Simulation summary

With rev-vdW-DF2, we obtain for CF adsorbed on Rh(100) a smallest bond length between C of the adsorbate and Rh of the surface of 2.11 Å and a C–F bond distance in the adsorbate of 1.36 Å.